Calculated properties

We ran HSE06@PBE on Cd2HfSiN4 [Pc] and found that its theoretical minimum vertical band gap is 2.715 eV.
When Al2NP [P3m1] is calculated with PET-OMAD-S (machine-learned potential), the lowest Γ-point phonon frequency excluding acoustic modes (imaginary reported as negative) is 146.2 cm^-1.
When CoPdNiSi6 [Imm2] is calculated with optB88-vdW, the theoretical bandgap is 0.0 eV.
When EuAgAs [P63/mmc] is calculated with DFT-PBEsol, the maximum site-projected spin moment is 6.582 Bohr magnetons.
We ran optB88-vdW on Mn2Fe3 [Fmmm] (-2.4% biaxial strain in the (001) plane) and found that its theoretical bandgap is 0.0 eV.
When an atomically thin sheet of ordered Sb2S1.5Se0.5Te (+4% uniaxial strain along a shortest lattice vector) is calculated with DFT (LDA) (remark: doubtful), the ionisation energy is 5.4 eV.
We ran SevenNet-l3i5 (machine-learned potential) on MoReS6 [P4/m] (at 2 GPa) and found that its volume per atom is 21 A^3/atom.
When BaSb2 [P21/m] (-2.4% uniaxial strain along [001]) is calculated with PET-MAD-S 1.6 (machine-learned potential) (remark: doubtful: it relaxed to a cell whose proportions differ from the given one's by over 8%), the strain energy per atom is 1.319 meV per atom and the tension-positive uniaxial stress is -0.527 GPa.
We ran PET-OMAD-S (machine-learned potential) on Ca2ZnN2 [I4/mmm] and found that its elastic stiffness c44 is 25.33 GPa, its polycrystalline Poisson's ratio ν (Hill average) is 0.280, its longitudinal acoustic velocity (polycrystalline average) is 6.161 km s⁻¹, its polycrystalline transverse sound velocity is 3.404 km s⁻¹ and its θD from the mean sound velocity is 451.7 K.
We ran HSE06@PBE on ordered K0.5Li0.5HS [P-4m2] (at 8 GPa) and found that its theoretical minimum vertical band gap is 3.764 eV.
When TaAl [P4/mmm] is calculated with DFT-PBEsol, the lowest Γ-point phonon frequency excluding acoustic modes (imaginary reported as negative) is 218.0 cm^-1.
We ran B3PW91 on InBPAs [R3m] (remark: doubtful: the step to a band edge, which was taken from another method's bands, may not hold here) and found that its theoretical bandgap is 1.2 eV.